DFT results

polar orthorhombic Hf0.5Zr0.5O2 with Ti substituting for 6.25% of the cations, (111) film at -1% biaxial strain, one quasi-random Hf15Zr15Ti2O64 cell, single domain, axis 1 the long one and 3 along the polarization as counted from fluorite by r2SCAN+rVV10 (remark: not checked against measurements) => piezoelectric coefficient e33 -1.79 C m⁻², piezoelectric coefficient e31 -1.82 C m⁻², piezoelectric coefficient e32 -1.90 C m⁻², piezoelectric coefficient e15 -0.31 C m⁻², piezoelectric coefficient e24 0.74 C m⁻²
scandium-doped wurtzite GaN (25% of cation sites) with dopants filling consecutive basal planes in turn, stress-free, Ga36Sc12N48 cell, single domain by r2SCAN+rVV10 (remark: not checked against measurements) => piezoelectric coefficient e33 0.82 C m⁻², piezoelectric coefficient e31 -0.34 C m⁻², piezoelectric coefficient e15 -0.42 C m⁻², effective piezoelectric stress coefficient e31,f of a clamped film -0.62 C m⁻²
wurtzite-structure Al0.75Sc0.25N with 18.8% cation-site occupancy by zirconium and 6.25% charge-compensating metal-site vacancies, stress-free, one quasi-random Al24Sc12Zr9N48 cell, single domain by r2SCAN+rVV10 (remark: not checked against measurements) => piezoelectric coefficient e33 3.55 C m⁻², piezoelectric coefficient e31 -0.78 C m⁻², piezoelectric coefficient e15 -0.08 C m⁻², effective piezoelectric stress coefficient e31,f of a clamped film -3.48 C m⁻²
wurtzite-structure ZnO with 33.3% of its cation sites occupied by Mg, (0001) film at -1% biaxial strain, one quasi-random Zn32Mg16O48 cell, single domain by LDA (remark: not checked against measurements) => piezoelectric coefficient e33 1.30 C m⁻², piezoelectric coefficient e31 -0.72 C m⁻², piezoelectric coefficient e15 -0.55 C m⁻², effective piezoelectric stress coefficient e31,f of a clamped film -1.38 C m⁻²
wurtzite-structure AlN with 25% of its cation sites occupied by In, stress-free, one quasi-random Al36In12N48 cell, single domain by LDA (remark: not checked against measurements) => piezoelectric coefficient e33 1.42 C m⁻², piezoelectric coefficient e31 -0.64 C m⁻², piezoelectric coefficient e15 -0.41 C m⁻², effective piezoelectric stress coefficient e31,f of a clamped film -1.09 C m⁻²
Ca-Hf co-doped wurtzite Al0.75Sc0.25N with 2.08% Ca and 2.08% Hf on the cation sites, stress-free, one quasi-random Al34Sc12HfCaN48 cell, single domain by LDA (remark: not checked against measurements) => piezoelectric coefficient e33 2.48 C m⁻², piezoelectric coefficient e31 -0.76 C m⁻², piezoelectric coefficient e15 -0.32 C m⁻², effective piezoelectric stress coefficient e31,f of a clamped film -2.27 C m⁻²
wurtzite AlN with Si on 18.8% of the cation sites and compensating vacancies on 6.25% of the cation sites, stress-free, one quasi-random Al36Si9N48 cell, single domain by LDA (remark: not checked against measurements) => piezoelectric coefficient e33 1.66 C m⁻², piezoelectric coefficient e31 -0.67 C m⁻², piezoelectric coefficient e15 -0.34 C m⁻², effective piezoelectric stress coefficient e31,f of a clamped film -1.17 C m⁻²
polar orthorhombic (Pca21) HfO2, (101) film at -3% biaxial strain, single domain, axis 1 the long one and 3 along the polarization as counted from fluorite by PBEsol (remark: not checked against measurements) => piezoelectric coefficient e33 -1.79 C m⁻², piezoelectric coefficient e31 -1.47 C m⁻², piezoelectric coefficient e32 -1.95 C m⁻², piezoelectric coefficient e15 -0.23 C m⁻², piezoelectric coefficient e24 0.67 C m⁻²